Simulation summary

formula  space group  system  theory  remark  result
Cu2MgRh4S8  R-3m  holes  r²SCAN+SOC  The undoped crystal's own electrons and holes change the coefficient by 10 μV/K or more up to 10¹⁸ per cm³ at 300 K, up to 10²⁰ at 600 K and up to 10²¹ at 900 K, and the second set's often at heavier doping and lower temperature too. Those values, of which some even have their sign reversed, hang on the gap, and on giving electrons and holes the same relaxation time. r2SCAN usually makes a gap too narrow. HSE06 gives these bands a gap of 0.98 eV  thermopower S with 1e+18 carriers/cm³ at 300 K 575 μV K⁻¹; thermopower S with 1e+19 carriers/cm³ at 300 K 513 μV K⁻¹; thermopower S with 1e+20 carriers/cm³ at 300 K 316 μV K⁻¹; thermopower S with 1e+21 carriers/cm³ at 300 K 121 μV K⁻¹
C4H5FO2  P21/c  -  r²SCAN+rVV10  without LO-TO splitting  top zone-centre optical mode 3397 cm^-1
BaHBr  P4/nmm  T/K = 300  r²SCAN+rVV10  -  50% thermal conductivity accumulation frequency at 100 nm grain size 63 cm^-1; 90% thermal conductivity accumulation frequency at 100 nm grain size 101 cm^-1
Ba4MnTaO8  Cmmm  -  r²SCAN+U and HSE06  -  strongest IR peak position 263 cm^-1; absolute infrared intensity of the most intense band 2321 km/mol; total infrared intensity 13280 km/mol; highest polar LO phonon frequency 635 cm^-1
Ta3Si  P42/n  at 600 K  r²SCAN  metallic, and in good metals electrons carry most of the heat; by PBEsol, their part is 5.5 W/(m K) at 300 K; the lattice part leaves out scattering by electrons, so may be too high  phonon thermal conductivity in the a direction inside one 100 nm grain 3.6 W m⁻¹ K⁻¹; phonon thermal conductivity in the b direction inside one 100 nm grain 3.6 W m⁻¹ K⁻¹; c-axis lattice thermal conductivity of a single 100 nm grain 4.4 W m⁻¹ K⁻¹
ilmenite-type MnSnO3  -  T/K = 600  r²SCAN+U  -  percentage ratio of third-order to harmonic forces under classical thermal sampling 21; percentage contribution of four-phonon processes to the scattering of heat-carrying phonons 14; coherence contribution to lattice thermal conductivity in percent 12
Pb5Zr3Ti2O15  Cm  -  r²SCAN  -  mean LO phonon frequency ωLO 58 meV
MgZnSn2As4  I-4  T/K = 600  r²SCAN+rVV10  -  lattice thermal conductivity 5.5 W m⁻¹ K⁻¹; isotopically pure κph 5.5 W m⁻¹ K⁻¹; lattice thermal conductivity at a grain size of 100 nm 2.9 W m⁻¹ K⁻¹; phononic thermal diffusivity 3.5 mm²/s; ρc_v 1.56 MJ/(m³ K); Cv-weighted anharmonic phonon linewidth as % of frequency 2.1
BeSiSb2  I-42d  -  r²SCAN and r²SCAN+rVV10  signs depend on the cell's orientation  electronic contribution to the Pockels coefficient r63 -1.35 pm/V; electronic contribution to the Pockels coefficient r41 -1.37 pm/V
YNiBC  P4/nmm  -  r²SCAN  -  phonon cutoff energy 140 meV
Cs2CaPu3O12  P-1  -  r²SCAN  has imaginary modes; without LO-TO splitting  top zone-centre optical mode 753 cm^-1
BaZnF4  Cmc21  -  r²SCAN  -  highest polar LO phonon frequency 499 cm^-1
Mg15ZnO16  P4/mmm  conduction electrons  HSE06+SOC  -  thermopower S with 1e+18 carriers/cm³ at 900 K -505 μV K⁻¹; thermopower S with 1e+19 carriers/cm³ at 900 K -309 μV K⁻¹; thermopower S with 1e+20 carriers/cm³ at 900 K -133 μV K⁻¹
YSiF7  P21  conduction electrons  r²SCAN+SOC  The electrons are so heavy that they may hop rather than move in bands, which the calculation assumes  thermopower S with 1e+18 carriers/cm³ at 600 K -777 μV K⁻¹; thermopower S with 1e+19 carriers/cm³ at 600 K -579 μV K⁻¹; thermopower S with 1e+20 carriers/cm³ at 600 K -380 μV K⁻¹; thermopower S with 1e+21 carriers/cm³ at 600 K -182 μV K⁻¹
In2AlF9  P321  -  r²SCAN  -  stiffness coefficient c11 102 GPa; stiffness coefficient c12 9.5 GPa; stiffness coefficient c13 67.3 GPa; stiffness coefficient c33 130 GPa; stiffness coefficient c44 81.0 GPa; stiffness coefficient c14 -41.0 GPa
olivine LiMgAsO4  -  conduction electrons  r²SCAN+SOC  -  maximum S²σ/τ at 300 K 2.9 ×10¹⁰ W/(m K² s); maximum S²σ/τ at 600 K 8.2 ×10¹⁰ W/(m K² s); maximum S²σ/τ at 900 K 15 ×10¹⁰ W/(m K² s)